CuAu3 [Pm-3m], neutral Cu vacancy, Cu-rich; r2SCAN meta-GGA; E_form: 0.30 eV